DFT results

compound, case, functional, remark, interatomic distance from the attacked Si center to the S of the reacting molecule [angstrom]
organosilicate glass (SiCOH) with one methyl group to three Si (modelled as Si30C10O55H30), "reaction Si-CH3 + H2S → Si-SH + CH4 of one molecule with one Si-CH3 bond, at one 1.84 Å bond picked as typical, with the attacked Si bonded to 3 O and 1 C, and the leaving C to 3 H and 1 Si at angles of 110°, 111° and 111° to the bond, in the product", r2SCAN+rVV10, the glass is a bond-switching model, 2.12